{"compound": "AlAgSiS4", "space_group": "I-4", "system": "-0.5% biaxial strain in the (001) plane", "method": "N12", "low-frequency dielectric constant": 7.5}
{"compound": "β-SrGeP2O8", "method": "r2SCAN+D3(BJ)", "low-frequency dielectric constant": 10.3}
{"compound": "Rh2InCu3O6", "space_group": "C2/m", "method": "DFT-PBEsol", "remark": "doubtful", "low-frequency dielectric constant": 11.8}
{"compound": "Au2Al2SSe3", "space_group": "C2", "method": "DFT-r2SCAN", "low-frequency dielectric constant": 9.7}